Within DFT (r2SCAN), the (21-31) surface of CaAu3Al7 (R-3c) is found to have an E_surf of 1.16 J/m².
The (100) face of ordered SnTe₀.₂₅Se₀.₇₅ (P2₁3) was studied in r²SCAN+rVV10, where its E_surf equals 0.36 J/m².
Within DFT-PBEsol, the (110) face of theta-copper dialuminide (I4/mcm) is found to have an E_surf of 1.27 J/m².
Within DFT (r2SCAN), the (111) face of dysprosium oxyfluoride (F-43m) (remark: may be polar) is found to have an E_surf of 1.26 J/m².
The (110) surface of TiNi12Zn3 (Im-3m) was studied in DFT (r2SCAN), where its E_surf equals 2.31 J/m².
The (110) face of iridium silicide (Ir₂Si) (Fm-3m) was studied in DFT (r2SCAN), where its E_surf equals 2.22 J/m².
Within DFT (r2SCAN), the (100) face of Li₂PoO₄ (P4₁22) is found to have an E_surf of 0.47 J/m².
The (10-2) face of ordered W₀.₅Mo₀.₅O₃ (P2₁) was studied in r²SCAN+U, where its E_surf equals 0.44 J/m².
Within DFT (r2SCAN), the (100) face of potassium cyanide (Pmmn) is found to have an E_surf of 0.19 J/m².
Within DFT (r2SCAN), the (112) face of PaPt₅Al intermetallic (P4/mmm) is found to have an E_surf of 1.57 J/m².
The (11-21) face of scandium platinum phosphide (ScPtP) (P-62m) was studied in DFT (r2SCAN), where its E_surf equals 1.14 J/m².
The (211) face of zirconium niobium germanide (Zr₄NbGe₃) (I4/mcm) was studied in DFT (r2SCAN), where its E_surf equals 1.95 J/m².